- an isolated pair of neutral Si and As atoms, lowest electronic state found, the interaction energy over the bare nuclei's repulsion: scalar-relativistic r2SCAN (remark: not checked against measurements) screening function φ(0.2 Å) 0.264, screening function φ(0.25 Å) 0.206, screening function φ(0.3 Å) 0.161, screening function φ(0.35 Å) 0.127, screening function φ(0.4 Å) 0.102, screening function φ(0.45 Å) 0.0837
- Xe–Hg pair (neutral atoms, isolated), lowest electronic state found, the interaction energy over the bare nuclei's repulsion: scalar-relativistic r2SCAN (remark: not checked against measurements) screening function φ(2.6 Å) 5.72e-05, screening function φ(2.8 Å) 3.32e-05, screening function φ(3 Å) 1.84e-05, screening function φ(3.25 Å) 7.85e-06, screening function φ(3.5 Å) 2.51e-06, screening function φ(3.75 Å) 4.18e-08
- Br–Sn pair (neutral atoms, isolated), lowest electronic state found, the interaction energy over the bare nuclei's repulsion: scalar-relativistic r2SCAN (remark: not checked against measurements) screening function φ(0.3 Å) 0.124, screening function φ(0.35 Å) 0.0983, screening function φ(0.4 Å) 0.0793, screening function φ(0.45 Å) 0.0628, screening function φ(0.5 Å) 0.0505, screening function φ(0.6 Å) 0.0344
- B–Ba pair (neutral atoms, isolated), lowest electronic state found, the interaction energy over the bare nuclei's repulsion: scalar-relativistic r2SCAN (remark: not checked against measurements) screening function φ(0.15 Å) 0.340, screening function φ(0.2 Å) 0.263, screening function φ(0.25 Å) 0.204, screening function φ(0.3 Å) 0.161, screening function φ(0.35 Å) 0.131, screening function φ(0.4 Å) 0.109
- N–W pair (neutral atoms, isolated), lowest electronic state found, the interaction energy over the bare nuclei's repulsion: scalar-relativistic r2SCAN (remark: not checked against measurements; lacks spin-orbit coupling, which matters here) screening function φ(0.8 Å) 0.0144, screening function φ(0.9 Å) 0.00900, screening function φ(1 Å) 0.00541, screening function φ(1.1 Å) 0.00299, screening function φ(1.2 Å) 0.00133, screening function φ(1.3 Å) 0.000189
- Fe–Ni pair (neutral atoms, isolated), lowest electronic state found, the interaction energy over the bare nuclei's repulsion: scalar-relativistic r2SCAN (remark: not checked against measurements) screening function φ(0.6 Å) 0.0339, screening function φ(0.7 Å) 0.0218, screening function φ(0.8 Å) 0.0144, screening function φ(0.9 Å) 0.00955, screening function φ(1 Å) 0.00628, screening function φ(1.1 Å) 0.00407
- Ne–Hf pair (neutral atoms, isolated), lowest electronic state found, the interaction energy over the bare nuclei's repulsion: scalar-relativistic r2SCAN (remark: not checked against measurements; lacks spin-orbit coupling, which matters here) screening function φ(2.4 Å) 8.75e-05, screening function φ(2.6 Å) 5.8e-05, screening function φ(2.8 Å) 4.08e-05, screening function φ(3 Å) 2.86e-05, screening function φ(3.25 Å) 1.59e-05
- an isolated pair of neutral S and Cd atoms, lowest electronic state found, the interaction energy over the bare nuclei's repulsion: scalar-relativistic r2SCAN (remark: not checked against measurements) screening function φ(0.25 Å) 0.185, screening function φ(0.3 Å) 0.148, screening function φ(0.35 Å) 0.120, screening function φ(0.4 Å) 0.0957, screening function φ(0.45 Å) 0.0774, screening function φ(0.5 Å) 0.0635
- Re–Hg pair (neutral atoms, isolated), lowest electronic state found, the interaction energy over the bare nuclei's repulsion: scalar-relativistic r2SCAN (remark: not checked against measurements) screening function φ(1 Å) 0.00386, screening function φ(1.1 Å) 0.00268
- I–Ir pair (neutral atoms, isolated), lowest electronic state found, the interaction energy over the bare nuclei's repulsion: scalar-relativistic r2SCAN (remark: not checked against measurements) screening function φ(0.9 Å) 0.00787, screening function φ(1 Å) 0.00553, screening function φ(1.1 Å) 0.00390
- Na–Bi pair (neutral atoms, isolated), lowest electronic state found, the interaction energy over the bare nuclei's repulsion: scalar-relativistic r2SCAN (remark: not checked against measurements) screening function φ(0.25 Å) 0.166, screening function φ(0.3 Å) 0.128, screening function φ(0.35 Å) 0.101, screening function φ(0.4 Å) 0.0811, screening function φ(0.45 Å) 0.0655, screening function φ(0.5 Å) 0.0532
- an isolated pair of neutral Zn and Kr atoms, lowest electronic state found, the interaction energy over the bare nuclei's repulsion: scalar-relativistic r2SCAN (remark: not checked against measurements) screening function φ(0.6 Å) 0.0377, screening function φ(0.7 Å) 0.0251, screening function φ(0.8 Å) 0.0163, screening function φ(0.9 Å) 0.0110, screening function φ(1 Å) 0.00769, screening function φ(1.1 Å) 0.00550
- an isolated pair of neutral Y and Ru atoms, lowest electronic state found, the interaction energy over the bare nuclei's repulsion: scalar-relativistic r2SCAN (remark: not checked against measurements) screening function φ(0.3 Å) 0.125, screening function φ(0.35 Å) 0.0990, screening function φ(0.4 Å) 0.0805, screening function φ(0.45 Å) 0.0636, screening function φ(0.5 Å) 0.0507, screening function φ(0.6 Å) 0.0340
- C–La pair (neutral atoms, isolated), lowest electronic state found, the interaction energy over the bare nuclei's repulsion: scalar-relativistic r2SCAN (remark: not checked against measurements) screening function φ(0.45 Å) 0.0851, screening function φ(0.5 Å) 0.0698, screening function φ(0.6 Å) 0.0476, screening function φ(0.7 Å) 0.0335
- Au–Pb pair (neutral atoms, isolated), lowest electronic state found, the interaction energy over the bare nuclei's repulsion: scalar-relativistic r2SCAN (remark: not checked against measurements) screening function φ(0.45 Å) 0.0404, screening function φ(0.5 Å) 0.0313, screening function φ(0.6 Å) 0.0199, screening function φ(0.7 Å) 0.0132, screening function φ(0.8 Å) 0.00892, screening function φ(0.9 Å) 0.00615
- Kr–Nb pair (neutral atoms, isolated), lowest electronic state found, the interaction energy over the bare nuclei's repulsion: scalar-relativistic r2SCAN (remark: not checked against measurements) screening function φ(0.7 Å) 0.0238, screening function φ(0.8 Å) 0.0171, screening function φ(0.9 Å) 0.0126, screening function φ(1 Å) 0.00922, screening function φ(1.1 Å) 0.00678, screening function φ(1.2 Å) 0.00500
- Ar–Mn pair (neutral atoms, isolated), lowest electronic state found, the interaction energy over the bare nuclei's repulsion: scalar-relativistic r2SCAN (remark: not checked against measurements) screening function φ(0.2 Å) 0.266, screening function φ(0.25 Å) 0.209, screening function φ(0.3 Å) 0.164, screening function φ(0.35 Å) 0.130, screening function φ(0.4 Å) 0.103, screening function φ(0.45 Å) 0.0835
- Ar–Au pair (neutral atoms, isolated), lowest electronic state found, the interaction energy over the bare nuclei's repulsion: scalar-relativistic r2SCAN (remark: not checked against measurements) screening function φ(0.7 Å) 0.0224, screening function φ(0.8 Å) 0.0153, screening function φ(0.9 Å) 0.0105, screening function φ(1 Å) 0.00737, screening function φ(1.1 Å) 0.00522, screening function φ(1.2 Å) 0.00372
- an isolated pair of neutral Rh and Hf atoms, lowest electronic state found, the interaction energy over the bare nuclei's repulsion: scalar-relativistic r2SCAN (remark: not checked against measurements) screening function φ(0.8 Å) 0.0106, screening function φ(0.9 Å) 0.00698, screening function φ(1 Å) 0.00458
- Kr–In pair (neutral atoms, isolated), lowest electronic state found, the interaction energy over the bare nuclei's repulsion: scalar-relativistic r2SCAN (remark: not checked against measurements) screening function φ(2.2 Å) 0.000236, screening function φ(2.4 Å) 0.000128, screening function φ(2.6 Å) 6.74e-05, screening function φ(2.8 Å) 3.3e-05, screening function φ(3 Å) 1.4e-05, screening function φ(3.25 Å) 2.36e-06
- Ti–Ge pair (neutral atoms, isolated), lowest electronic state found, the interaction energy over the bare nuclei's repulsion: scalar-relativistic r2SCAN (remark: not checked against measurements; r2SCAN's free Ti atom has a configuration that isn't the lowest in CCSD(T)) screening function φ(1.5 Å) 0.00148, screening function φ(1.6 Å) 0.000895, screening function φ(1.8 Å) 0.000158, screening function φ(2 Å) -0.000192, screening function φ(2.2 Å) -0.000406
- Na–Ar pair (neutral atoms, isolated), lowest electronic state found, the interaction energy over the bare nuclei's repulsion: scalar-relativistic r2SCAN (remark: not checked against measurements) screening function φ(2.6 Å) 0.000210, screening function φ(2.8 Å) 0.000141, screening function φ(3 Å) 0.000100, screening function φ(3.25 Å) 6.57e-05
- Kr–Ba pair (neutral atoms, isolated), lowest electronic state found, the interaction energy over the bare nuclei's repulsion: scalar-relativistic r2SCAN (remark: not checked against measurements) screening function φ(0.35 Å) 0.0949, screening function φ(0.4 Å) 0.0744, screening function φ(0.45 Å) 0.0595, screening function φ(0.5 Å) 0.0488, screening function φ(0.6 Å) 0.0341, screening function φ(0.7 Å) 0.0237
- Ti–Kr pair (neutral atoms, isolated), lowest electronic state found, the interaction energy over the bare nuclei's repulsion: scalar-relativistic r2SCAN (remark: not checked against measurements; r2SCAN's free Ti atom has a configuration that isn't the lowest in CCSD(T)) screening function φ(0.9 Å) 0.0158, screening function φ(1 Å) 0.0114, screening function φ(1.1 Å) 0.00840, screening function φ(1.2 Å) 0.00627, screening function φ(1.3 Å) 0.00465, screening function φ(1.4 Å) 0.00347
- Ne–S pair (neutral atoms, isolated), lowest electronic state found, the interaction energy over the bare nuclei's repulsion: scalar-relativistic r2SCAN (remark: not checked against measurements) screening function φ(2.4 Å) 0.000257, screening function φ(2.6 Å) 0.000113, screening function φ(2.8 Å) 4.13e-05
- an isolated pair of neutral Tc and Ir atoms, lowest electronic state found, the interaction energy over the bare nuclei's repulsion: scalar-relativistic r2SCAN (remark: not checked against measurements) screening function φ(0.8 Å) 0.0113, screening function φ(0.9 Å) 0.00748, screening function φ(1 Å) 0.00496
- Br–La pair (neutral atoms, isolated), lowest electronic state found, the interaction energy over the bare nuclei's repulsion: scalar-relativistic r2SCAN (remark: not checked against measurements; r2SCAN's free La atom has a configuration that isn't the lowest in CCSD(T)) screening function φ(1.8 Å) 0.000513, screening function φ(2 Å) 6.6e-05, screening function φ(2.2 Å) -0.000199, screening function φ(2.4 Å) -0.000351
- Ne–Ti pair (neutral atoms, isolated), lowest electronic state found, the interaction energy over the bare nuclei's repulsion: scalar-relativistic r2SCAN (remark: not checked against measurements; r2SCAN's free Ti atom has a configuration that isn't the lowest in CCSD(T)) screening function φ(0.7 Å) 0.0365, screening function φ(0.8 Å) 0.0263, screening function φ(0.9 Å) 0.0196, screening function φ(1 Å) 0.0147, screening function φ(1.1 Å) 0.0107, screening function φ(1.2 Å) 0.00761
- an isolated pair of neutral B and Cl atoms, lowest electronic state found, the interaction energy over the bare nuclei's repulsion: scalar-relativistic r2SCAN (remark: not checked against measurements) screening function φ(0.3 Å) 0.226, screening function φ(0.35 Å) 0.183, screening function φ(0.4 Å) 0.150, screening function φ(0.45 Å) 0.123, screening function φ(0.5 Å) 0.103, screening function φ(0.6 Å) 0.0762
- Ca–Bi pair (neutral atoms, isolated), lowest electronic state found, the interaction energy over the bare nuclei's repulsion: scalar-relativistic r2SCAN (remark: not checked against measurements) screening function φ(0.3 Å) 0.119, screening function φ(0.35 Å) 0.0932, screening function φ(0.4 Å) 0.0736, screening function φ(0.45 Å) 0.0588, screening function φ(0.5 Å) 0.0478, screening function φ(0.6 Å) 0.0327
- V–Rh pair (neutral atoms, isolated), lowest electronic state found, the interaction energy over the bare nuclei's repulsion: scalar-relativistic r2SCAN (remark: not checked against measurements) screening function φ(0.25 Å) 0.177, screening function φ(0.3 Å) 0.140, screening function φ(0.35 Å) 0.109, screening function φ(0.4 Å) 0.0870, screening function φ(0.45 Å) 0.0703, screening function φ(0.5 Å) 0.0575
- Mn–Kr pair (neutral atoms, isolated), lowest electronic state found, the interaction energy over the bare nuclei's repulsion: scalar-relativistic r2SCAN (remark: not checked against measurements) screening function φ(0.6 Å) 0.0391, screening function φ(0.7 Å) 0.0272, screening function φ(0.8 Å) 0.0189, screening function φ(0.9 Å) 0.0130, screening function φ(1 Å) 0.00917, screening function φ(1.1 Å) 0.00656